DFT results

scalar-relativistic ωB97M-V predicts that an isolated pair of neutral P and Rh atoms (lowest electronic state found, head-on collision, by centre-of-mass energy) (remark: not checked against measurements) has a minimum interatomic separation R$_{min}$ in a collision at 1000 eV of 0.538 angstrom and a minimum interatomic separation R$_{min}$ in a collision at 3000 eV of 0.3669 angstrom.